Calculated properties

Crystal; System; Theory; d(H–Si) at the TS (bond formed) [Å]; R(Si-H) in the transition-state geometry, bond broken [Å]; Minimum possible magnitude of the imaginary frequency at the saddle point [cm^-1]
otherwise clean silicon(001)-2×1, strained by −3.0% in-plane; "reaction SiH2* → SiH* + H* (decomposition of an adsorbed fragment; the group's H moves to a surface Si atom that is two bonds from its site) bridging the two atoms of one dimer (Si and Si), surface cell area 2.22 nm²"; r2SCAN+rVV10; 1.66; 2.05; 790
otherwise clean Si(001)-2×1, with one C atom in the nearest like top site that isn't bonded to the site; "reaction SiH2* → SiH* + H* (decomposition of an adsorbed fragment; the group's H moves to a surface Si atom that is two bonds from its site) bridging the two atoms of one dimer (Si and Si), 2.36 nm² cell"; r2SCAN+rVV10; 1.66; 2.11; 808
otherwise clean Si(001)-(2×1) with one Ge substituent in the nearest equivalent top site unbonded to the site; "reaction SiH2* → SiH* + H* (decomposition of an adsorbed fragment; the group's H moves to a surface Si atom that is two bonds from its site) bridging the two atoms of one dimer (Si and Si), surface cell area 2.36 nm²"; r2SCAN+rVV10; 1.66; 2.05; 830